Crystal, Symmetry, Functional, Average volume per atom [Å³/atom]
Rb2Ni3Se4, #69, r2SCAN meta-GGA, 25.0